DFT results

gas-phase reaction Ga(NMe2)(OiPr)2 → Ga(OiPr)2 + NMe2 by CCSD(T)//PBE0-D3(BJ) (remark: not checked against measurements) → ΔH_diss(298 K) of the bond 320.4 kJ/mol
gas-phase reaction Hf(NMe2)4(NHMe2) → Hf(NMe2)4 + HNMe2 by ωB97M(2)//PBE0-D3(BJ) (remark: not checked against measurements) → ΔH_diss(298 K) of the bond 62.4 kJ/mol
gas-phase reaction SiMe3(NC4H8) → SiMe3 + NC4H8, NC4H8: pyrrolidino by CCSD(T)//PBE0-D3(BJ) (remark: not checked against measurements) → ΔH_diss(298 K) of the bond 396.0 kJ/mol
gas-phase reaction GeH3(SiH3) → GeH2(SiH3) + H by CCSD(T)//PBE0-D3(BJ) → ΔH_diss(298 K) of the bond 344.4 kJ/mol
gas-phase reaction ZnMe(NHtBu) → ZnMe + NHtBu by r²SCAN-D4//PBE0-D3(BJ) (remark: not checked against measurements) → ΔH_diss(298 K) of the bond 308.8 kJ/mol
gas-phase reaction SnHBr3 → SnHBr2 + Br by ωB97M-V//PBE0-D3(BJ) → ΔH_diss(298 K) of the bond 299.0 kJ/mol, G(products) − G(reactants) at 298 K and 1 bar 255 kJ/mol, G(products) − G(reactants) at 500 K and 1 bar 225 kJ/mol, G(products) − G(reactants) at 700 K and 1 bar 194 kJ/mol
gas-phase reaction ZnH(iPr) → ZnH + iPr by ωB97M-V//PBE0-D3(BJ) (remark: this method missed its lab check) → ΔH_diss(298 K) of the bond 260.1 kJ/mol, G(products) − G(reactants) at 298 K and 1 bar 211 kJ/mol, G(products) − G(reactants) at 500 K and 1 bar 179 kJ/mol, G(products) − G(reactants) at 700 K and 1 bar 147 kJ/mol
gas-phase reaction Hf(SiCl3)Cl3 → HfCl3 + SiCl3 by ωB97M(2)//PBE0-D3(BJ) (remark: not checked against measurements) → ΔH_diss(298 K) of the bond 266.7 kJ/mol
gas-phase reaction ZnEt2(thf) → ZnEt2 + THF, thf: tetrahydrofuran by ωB97M(2)//PBE0-D3(BJ) (remark: not checked against measurements) → ΔH_diss(298 K) of the bond 32.9 kJ/mol
gas-phase reaction ZnMeCl → ZnCl + Me by ωB97M(2)//PBE0-D3(BJ) (remark: the same calculation in ωB97M-V missed its lab check) → ΔH_diss(298 K) of the bond 319.8 kJ/mol
gas-phase reaction GeCl4(NH2Me) → GeCl4 + MeNH2 by CCSD(T)//PBE0-D3(BJ) (remark: not checked against measurements) → ΔH_diss(298 K) of the bond 28.1 kJ/mol
gas-phase reaction SbMe2(NiPr2) → SbMe2 + NiPr2 by ωB97M-V//PBE0-D3(BJ) (remark: not checked against measurements) → ΔH_diss(298 K) of the bond 215.1 kJ/mol, G(products) − G(reactants) at 298 K and 1 bar 157 kJ/mol, G(products) − G(reactants) at 500 K and 1 bar 117 kJ/mol, G(products) − G(reactants) at 700 K and 1 bar 78 kJ/mol
the gas-phase reaction BMeCl2 → BCl2 + Me by ωB97M(2)//PBE0-D3(BJ) (remark: not checked against measurements) → ΔH_diss(298 K) of the bond 449.0 kJ/mol
gas-phase reaction BMe2(OCH2CF3) → BMe2 + OCH2CF3 by r²SCAN-D4//PBE0-D3(BJ) (remark: not checked against measurements) → ΔH_diss(298 K) of the bond 539.5 kJ/mol
gas-phase reaction AsCl2(OiPr) → AsCl2 + OiPr by PBE0-D3(BJ) (remark: not checked against measurements) → ΔH_diss(298 K) of the bond 301.9 kJ/mol, entropy of reaction, ΔS_rxn (T = 298 K, P = 1 bar) 190 J/(mol K)
gas-phase reaction VCl3(OSiMe3) → VCl3 + OSiMe3 by ωB97M-V//PBE0-D3(BJ) (remark: not checked against measurements; unsure, as CCSD(T) disagrees) → ΔH_diss(298 K) of the bond 370.1 kJ/mol, G(products) − G(reactants) at 298 K and 1 bar 317 kJ/mol, G(products) − G(reactants) at 500 K and 1 bar 278 kJ/mol, G(products) − G(reactants) at 700 K and 1 bar 240 kJ/mol
the gas-phase reaction TaF2Cl3 → TaFCl3 + F by CCSD(T)//PBE0-D3(BJ) → ΔH_diss(298 K) of the bond 543.7 kJ/mol
gas-phase reaction Ta(NtBu)H3 → Ta(NtBu)H2 + H by ωB97M-V//PBE0-D3(BJ) (remark: not checked against measurements) → ΔH_diss(298 K) of the bond 336.2 kJ/mol, G(products) − G(reactants) at 298 K and 1 bar 299 kJ/mol, G(products) − G(reactants) at 500 K and 1 bar 272 kJ/mol, G(products) − G(reactants) at 700 K and 1 bar 245 kJ/mol
gas-phase reaction ZrF4(AsH3) → ZrF4 + AsH3 by PBE0-D3(BJ) (remark: not checked against measurements) → ΔH_diss(298 K) of the bond 27.4 kJ/mol, entropy of reaction, ΔS_rxn (T = 298 K, P = 1 bar) 122 J/(mol K)
gas-phase reaction TiEt(NMe2)3 → Ti(NMe2)3 + Et by PBE0-D3(BJ) → ΔH_diss(298 K) of the bond 238.8 kJ/mol, entropy of reaction, ΔS_rxn (T = 298 K, P = 1 bar) 185 J/(mol K)
the gas-phase reaction WI3 → WI2 + I by CCSD(T)//PBE0-D3(BJ) → ΔH_diss(298 K) of the bond 293.2 kJ/mol
the gas-phase reaction MgCp(NHMe) → MgCp + NHMe by PBE0-D3(BJ) (remark: not checked against measurements) → ΔH_diss(298 K) of the bond 287.5 kJ/mol, entropy of reaction, ΔS_rxn (T = 298 K, P = 1 bar) 144 J/(mol K)
gas-phase reaction HfCl4(py) → HfCl4 + pyridine, py: pyridine by PBE0-D3(BJ) (remark: not checked against measurements) → ΔH_diss(298 K) of the bond 93.2 kJ/mol, entropy of reaction, ΔS_rxn (T = 298 K, P = 1 bar) 153 J/(mol K)
the gas-phase reaction SeMe(iBu) → SeMe + iBu by ωB97M-V//PBE0-D3(BJ) → ΔH_diss(298 K) of the bond 255.4 kJ/mol, G(products) − G(reactants) at 298 K and 1 bar 203 kJ/mol, G(products) − G(reactants) at 500 K and 1 bar 166 kJ/mol, G(products) − G(reactants) at 700 K and 1 bar 129 kJ/mol